First-principles data

r2SCAN+rVV10 run on BeCd3Te4 (space group I-42m), (103) face finished: specific surface energy = 0.55 J/m²
r²SCAN run on Cu4ThZn (space group F-43m), (111) face finished: specific surface energy = 1.56 J/m²
r²SCAN run on Ta2Co5Rh (space group P4/mmm), (110) surface finished: specific surface energy = 2.71 J/m²
r²SCAN run on B2NbRe (space group Amm2), (001) face finished: specific surface energy = 2.67 J/m²